Computed values

* W4Mn3 (R-3m): r2SCAN (remark: doubtful) volume 14.9 Å³/atom
* In3Al2Ga2N2As5 (Cm): PBEsol calculated band gap 0.00 eV
* MnFe2Cd (P4/mmm): PBEsol magnetocrystalline anisotropy per volume (positive for an easy axis) -0.587 MJ/m³, orbital moment of the most magnetic element -0.001 μB, Poisson's ratio (Hill average) 0.374
* matlockite-type BaFBr: WC (remark: without LO-TO splitting) top optical phonon 263 cm-1
* Au6InO8 (Fm-3m): PBEsol (remark: doubtful: two programs disagree under PBEsol) energy of formation -0.28 eV/atom
* Sr2Pt3LiAs4 (P-4m2): r2SCAN density of states within about 0.2 eV of the Fermi level 0.352 states/eV per atom
* AuAgCu2In2 (P3m1): PBEsol density of states within about 0.2 eV of the Fermi level 0.234 states/eV per atom
* InZrCu4 (F-43m): mBEEF density of states within about 0.2 eV of the Fermi level 0.572 states/eV per atom
* Zr3S3Se2Te (P3m1), +1.6% biaxial strain parallel to (0001): r²SCAN+D3(BJ) lattice constant a 3.810 Å, lattice constant c 18.23 Å, density 4.748 g/cm³, mean distance to the nearest neighbour 2.653 Å, shortest distance from Se to its first shell of neighbours 2.665 Å, longest distance from Se to its first shell of neighbours 2.712 Å
* GdNi2P2 (I4/mmm), +1.6% uniaxial strain along [100], other dimensions held: r2SCAN calculated band gap 0.00 eV
* TiO2 (P63/mmc): optB88-vdW (remark: doubtful) hole mass (harmonic mean over directions) 1.420 m_e; vs measured: TiO2 (anatase, I41/amd): hole mass = 0.8 m_e
* Nb4PbGaC2 (P-6m2): PET-MAD-S 1.6 (machine-learned potential) volume 15.5 Å³/atom
* ordered RbPbP0.5As0.5 (P3m1): r2SCAN calculated band gap 0.61 eV
* Ti4RhCu (Cmmm): PBEsol volume 14.9 Å³/atom
* Ti8SiC3 (R-3m): OFR2 density of states within about 0.4 eV of the Fermi level 0.703 states/eV per atom
* C2Cl4N3P (Cmcm), uniaxial strain ∥ [001]: -3%, transverse dimensions constant: HSE06+D3 calculated smallest direct gap 4.961 eV, hole mass (harmonic mean over directions) 1.897 m_e, energy relative to the unstrained cell 1.652 meV/atom, uniaxial stress, positive in tension -0.770 GPa
* ZnCoC4N4Se4 (I-4): MACE-MPA-0 (machine-learned potential) energy of formation 0.18 eV/atom
* SrPbMgH6 (P3m1): LDA volume 11.4 Å³/atom
* Hf4N3 (R-3m), +3% biaxial strain in the (0001) plane, other dimensions held: r2SCAN density of states within about 0.2 eV of the Fermi level 0.306 states/eV per atom, energy relative to the unstrained cell 39.75 meV/atom, mean in-plane stress, positive in tension 15.45 GPa
* ScZr8 (P6/mmm): PBEsol lowest optical phonon at the zone centre (negative if imaginary) 87.62 cm⁻¹
* Cr2ZnN (P63/mmc): PBEsol energy of formation -0.32 eV/atom
* VHg (Pm-3m): MACE-MPA-0 (machine-learned potential) (remark: not the ground state) volume 18.3 Å³/atom
* Pb2AuCuS2F2 (P-4m2): HSE12 calculated smallest direct gap 2.542 eV
* CrPt5 (Cmmm): MS-PBEl density of states within about 0.2 eV of the Fermi level 1.147 states/eV per atom, spin polarisation near the Fermi level 31.73 %, largest spin moment on one atom 2.748 μB